Simulation summary

clean surface of HfO2 in the amorphous phase, surface Hf atom (bonded to 5 O, and to Cl of the adsorbate; 1.7 Å below the adsorbate-free surface's top heavy atom) beside reacted HfCl4 (split into Cl3Hf (on Hf and O) and Cl (on Hf)), coverage 0.84 per nm²
functional: HSE06 ΔSCF on r2SCAN+rVV10 geometries
remark: its lab check passed, but had no case like this; one small patch, and a learned potential made the glass; other products may be lower; less sure for a transition metal in a compound
Hf 4f7/2 chemical shift referenced to the substrate's own Hf 4f7/2 line: 0.29 eV